Simulation summary

Fe₄MgP₁₂ (Im3̄) by r²SCAN -> 450 nm reflectance 47 %, 550 nm reflectance 43 %, 633 nm reflectance 41 %, 650 nm reflectance 41 %
Ga₂Hf (I4₁/amd) by r²SCAN -> 450 nm reflectance 57 %, 550 nm reflectance 56 %, 633 nm reflectance 53 %, 650 nm reflectance 53 %
Ga₂Pd₅Zr (I4/mmm) by r²SCAN -> 450 nm reflectance 61 %, 550 nm reflectance 53 %, 633 nm reflectance 48 %, 650 nm reflectance 48 %
PdRhRuTa (Pmmm) by r²SCAN -> 450 nm reflectance 61 %, 550 nm reflectance 64 %, 633 nm reflectance 63 %, 650 nm reflectance 62 %
CdIn₃Mg₄ (P4/mmm) by r²SCAN -> 450 nm reflectance 81 %, 550 nm reflectance 86 %, 633 nm reflectance 82 %, 650 nm reflectance 81 %
Eu₂F₈U (I4/mmm) by r2SCAN+U -> 450 nm reflectance 6 %, 550 nm reflectance 6 %, 633 nm reflectance 6 %, 650 nm reflectance 6 %
AsNiSn (P2₁/c) by r²SCAN -> 450 nm reflectance 59 %, 550 nm reflectance 57 %, 633 nm reflectance 60 %, 650 nm reflectance 59 %
PtRh₄Sc₅ (P4/mmm) by r²SCAN -> 450 nm reflectance 28 %, 550 nm reflectance 46 %, 633 nm reflectance 58 %, 650 nm reflectance 60 %
Sr2ZnFeO6 (Fm-3m) by r2SCAN+U -> 450 nm reflectance 27 %, 550 nm reflectance 33 %, 633 nm reflectance 43 %, 650 nm reflectance 46 %
Al₆CoGe₂ (P6̄2m) by r²SCAN -> 450 nm reflectance 64 %, 550 nm reflectance 63 %, 633 nm reflectance 63 %, 650 nm reflectance 63 %
InNTi₂ MAX phase by r²SCAN -> 450 nm reflectance 50 %, 550 nm reflectance 56 %, 633 nm reflectance 53 %, 650 nm reflectance 54 %
Ag₂GeInSr (Imm2) by r²SCAN -> 450 nm reflectance 59 %, 550 nm reflectance 51 %, 633 nm reflectance 46 %, 650 nm reflectance 46 %